{"formula": "N-decorated O vacancy near the interface of amorphous Al₂O₃ on amorphous InGaZnO₄", "case": "2.5 Å into the amorphous InGaZnO4 from interface 2", "xc": "r²SCAN", "remark": "one site in one model; a nearby site is lower; a lower state of another sort isn't counted; a lower structure may be missing; the defect moves or rebonds away from this site; an unsure charge correction; not checked against measurements", "reaction energy for defect passivation using N₂ molecules as source or sink of atoms, Fermi level at the middle of the amorphous InGaZnO₄ band gap (exothermic negative) [eV]": -0.16, "ΔE of the reaction defect + NH₃ → passivated defect + 3/2 H₂ at EF = midgap of amorphous InGaZnO₄ (ΔE < 0 exothermic) [eV]": 0.83}
{"formula": "zircon-type hafnium(IV) silicate", "case": "Si(Hf)–V(O) pair, charge 0, atom: Hf with 7 O at 2.10 to 2.30 Å, 2.2 Å from the defect", "xc": "HSE06 ΔSCF on r2SCAN geometries", "remark": "such values missed their lab check, which had only other elements; the frozen core may make Hf's shifts 10 to 20% too large", "Hf 4f XPS chemical shift relative to the defect-free host [eV]": -0.43}
{"formula": "hydrogen interstitial near the heterointerface of an amorphous ZrO₂ film on amorphous Al₂O₃", "case": "1.6 Å into the amorphous ZrO2 from interface 2, bonded to 1 O at charge +1, bonded to 2 Zr at charge -1", "xc": "HSE", "remark": "one site in one model; the H stays a proton, with its electrons on the stack's own atoms", "net spin moment of the cell at charge 0 [μ_B]": 1, "distance from the H atom to its nearest bonded neighbor, O, in the 0 charge state [angstrom]": 0.982, "IAO charge of the H atom, charge state 0 [e]": 0.36, "peak single-atom spin from Hirshfeld population analysis, on Zr, in the 0 charge state [μ_B]": 0.38}
{"formula": "bare Pt(111)", "case": "Si atom (in SiH; bonded to H, and to 3 Pt of the surface) of reacted SiH4 (split into SiH (on Pt) and 3 × H (on Pt)), coverage 0.94 per nm²", "xc": "r2SCAN ΔSCF on r2SCAN+rVV10 geometries", "remark": "its lab check passed, but had no case like this; other products may be lower", "Si 2p3/2 core-level binding energy relative to EF (calibrated against one experimental peak) [eV]": 99.67}
{"formula": "slab of Si(110) whose top-layer atoms are each capped with one H", "case": "etch step (*Si)(*SiH)SiBr2 → the surface without it + SiBr2(g) (SiBr2 leaving; once the site has reacted with 1 HBr), 1.25 nm² cell", "xc": "HSE06-D3(BJ)//r2SCAN+rVV10", "remark": "r2SCAN+rVV10 missed its lab check on desorption", "net energy change of the reaction ending in isolated products [eV]": 1.62, "E_des of the gaseous product [eV]": 0.64}
{"formula": "amorphous oxide with a metal composition of In:Ga:Zn = 1:4:1", "case": "Ga atom (bonded to 4 O at 1.83 to 1.87 Å) (the higher in coupling of 2 such), defect-free, quenched sample 8", "xc": "HSE06 on r2SCAN geometries", "remark": "such values missed their lab check; a learned potential made the glass", "⁷¹Ga quadrupole coupling constant (C_Q) [MHz]": 17.4}
{"formula": "theta-Al2O3", "sg": "C2/m", "case": "Hf on Al's site, charge 0, spin 1/2, on the Al site with 6 O at a mean 1.93 Å, about Cs symmetry, nucleus: Hf with 6 O at 2.04 to 2.25 Å, part of the defect and with the most spin", "xc": "DD-PBE0 on HSE06 geometries", "remark": "hardly checked against measurements for such a metal; the orbital term is left out, and may be large; the isotropic part lacks core polarization", "isotropic component of the ¹⁷⁷Hf hyperfine tensor [MHz]": 224, "¹⁷⁷Hf anisotropic hyperfine parameter b (A∥ = a + 2b) [MHz]": -11.3}
{"formula": "β-Si₃N₄(0001) (6.0 NH₂/nm², 6.0 NH/nm²)", "case": "C atom (in C2H10N3Si; bonded to 3 H and N; one of 2 alike) of the adsorbed product of the step N-SiH(NMe2)2* + N2H4 → N-SiH(NMe2)(NHNH2)* + HNMe2 (earlier: SiH(NMe2)3 binds at N-H and loses NMe2 as HNMe2), coverage 0.67 per nm²", "xc": "r2SCAN+rVV10", "remark": "the product may have lower forms", "shortest C-H bond distance [angstrom]": 1.09, "max. C-H bond distance [angstrom]": 1.10, "C–N bond length [angstrom]": 1.45, "z − z(top heavy atom of the adsorbate-free surface) [angstrom]": 2.4}
{"formula": "baddeleyite-type hafnium(IV) oxide", "case": "Sc(Hf)–W(Hf) pair, charge -1, spin 1, about C1 symmetry, nucleus: W with 7 O at 1.99 to 2.21 Å, part of the defect and with the most spin", "xc": "DD-PBE0 on HSE06 geometries", "remark": "transition-metal guests' couplings missed their lab check; much of the isotropic part may be the PAW potential's error; the PAW potential made test molecules' isotropic parts too large; the orbital term is left out, and may be large; the isotropic part lacks core polarization", "isotropic component of the ¹⁸³W hyperfine interaction [MHz]": -195}
{"formula": "reaction Ru(C2H5)Cp(CO)2(g) + 71/12 O3(g) → Ru(s) + 9 CO2(g) + 13/4 H2(g) + 7/4 H2O(g)", "xc": "optB88-vdW//rev-vdW-DF2", "remark": "this method missed its lab check, putting depositions too far uphill", "E_elec(products) − E_elec(reactants) [eV]": -44.50, "reaction free energy ΔG(T = 200 °C, pi = 1 bar for each gas) [eV]": -49.00, "reaction free energy ΔG(T = 300 °C, pi = 1 bar for each gas) [eV]": -49.88, "reaction free energy ΔG(T = 400 °C, pi = 1 bar for each gas) [eV]": -50.75}
{"formula": "loss of one O atom from adsorbed O₃ to the Ir(111) surface, leaving O₂* and O*, at a CO precoverage of 7.8 per nm²", "case": "1.03 nm² cell", "xc": "harmonic transition-state theory on RPBE//rev-vdW-DF2", "remark": "the layer rearranges into a higher form than its reference, and a lower one may exist; an adsorbed state may be short-lived; it may split as it lands; no saddle, as the path falls straight to the products", "decadic logarithm of the forward rate coefficient in s⁻¹ at 200 °C": 12.6, "decadic logarithm of the forward rate coefficient in s⁻¹ at 300 °C": 12.6, "decadic logarithm of the forward rate coefficient in s⁻¹ at 400 °C": 12.7}
{"formula": "amorphous oxide with a metal composition of In:Ga:Zn = 1:2:1", "case": "13 non-hydroxyl O atoms (those within 4 Å of the defect) at interstitial H (charge +1; as a hydroxyl; nearest metals Ga at 2.5 Å, Zn at 2.5 Å, Zn at 2.6 Å, In at 2.8 Å and Ga at 3.0 Å)", "xc": "r²SCAN", "remark": "not checked against measurements; a learned potential made the glass; without the cell's charged background, about 0.2 eV higher per unit of positive charge", "average initial-state O 1s BE shift vs. the same atoms in the defect-free cell [eV]": -0.01}
{"formula": "4H-SiC(0001), with one F on each top Si atom", "case": "etch step (*C)3SiF + F(g) → (*C)2SiF2 + *C• (F• breaking the Si-C back bond, from the Si side), 0.98 nm² cell", "xc": "r2SCAN+rVV10", "remark": "not checked against measurements; on the hexagonally stacked one of this polytype's two terraces", "E_ads before reaction (negative = bound) [eV]": -0.08, "energy of reaction, separated reactants to product [eV]": -1.56}
{"formula": "an SnS-type monolayer of PbGeSe2 (Ge and Se above, Pb and Se below)", "case": "in a form that is relaxed from a start with the two planes slid opposite ways, and the metals close together between the chalcogens, on the polar form's lattice", "xc": "r2SCAN+rVV10", "remark": "not checked against measurements", "relative energy E_rel with the polar configuration as reference [meV per 4-atom cell]": 242.65}
{"formula": "AlTi₂N", "sg": "P6₃/mmc", "case": "bound B–vacancy pair, with the vacancy on the Al site,, B next to 6 Al and 6 Ti", "xc": "RPBE on rescaled r2SCAN geometries", "remark": "not checked against measurements", "vacancy trapping energy of interstitial boron neglecting zero-point energy (positive when trapping is favorable) [eV]": 1.74, "vacancy trap binding energy for the boron interstitial (attraction positive, r2SCAN ZPVE included) [eV]": 1.79}
{"formula": "polar orthorhombic ZrO₂ (space group Pca2_1) with 6.25% of the cations replaced by La and 6.25% by Nb", "case": "clamped to the polar phase's (001) plane at +2% biaxial strain, in its own lowest orientation, one quasi-random Zr28La2Nb2O64 cell", "xc": "GGA-PBEsol", "remark": "not checked against measurements", "shortest lattice parameter of the pseudocubic cell [angstrom]": 5.024, "bpc (apc ≤ bpc ≤ cpc) [angstrom]": 5.188, "longest pseudocubic lattice parameter [angstrom]": 5.383}